r2SCAN meta-GGA run on strontium pyrotantalate (Sr2Ta2O7) in No. 36 finished: first-shell O bond distance (max.) = 2.167 angstrom
DFT (PBEsol) run on lithium chromium oxide (LiCrO2) in No. 12, +1.5% biaxial strain in the (001) plane finished: first-shell O bond distance (max.) = 2.141 angstrom, out-of-plane strain normal to (001) = -0.847 %
r2SCAN+D3(BJ) run on C5H10N2O6 in P21 finished: first-shell O bond distance (max.) = 1.265 angstrom
r2SCAN+D3(BJ) run on SrBi2O4 in No. 12, at 2 GPa finished: first-shell O bond distance (max.) = 2.274 angstrom, (V − V_0)/V_0 = -5.498 %
r2SCAN+D3(BJ) run on oxygen (O) in No. 12, at 4.5 GPa finished: first-shell O bond distance (max.) = 1.220 angstrom, (V − V_0)/V_0 = -14.29 %
r2SCAN meta-GGA run on Ge2SnSiO8 in No. 47, +1% uniaxial strain along [001] finished: first-shell O bond distance (max.) = 2.030 angstrom, mean transverse normal strain = -0.090 %
HSE06 hybrid DFT run on NaLa2TaO6 in No. 14, -1% biaxial strain in the (001) plane finished: first-shell O bond distance (max.) = 1.995 angstrom, out-of-plane strain normal to (001) = 1.167 %
rVV10 run on XeC2O4F2 in No. 12, at 6 GPa finished: first-shell O bond distance (max.) = 1.170 angstrom, (V − V_0)/V_0 = -20.70 %
r2SCAN meta-GGA run on calcium selenite (CaSeO3) in No. 14, -0.75% biaxial strain in the (010) plane finished: first-shell O bond distance (max.) = 1.725 angstrom, out-of-plane strain normal to (010) = 0.340 %
HSE06+D3 run on As2SO2 in No. 5, +3% biaxial strain in the (001) plane finished: first-shell O bond distance (max.) = 1.806 angstrom, out-of-plane strain normal to (001) = -0.774 %
r2SCAN+rVV10 run on MnC18N5H16O4 in No. 2 finished: first-shell O bond distance (max.) = 1.463 angstrom
r2SCAN meta-GGA run on AlGaNb2O8 in No. 8, +1% uniaxial strain along [001] finished: first-shell O bond distance (max.) = 2.209 angstrom, mean transverse normal strain = -0.297 %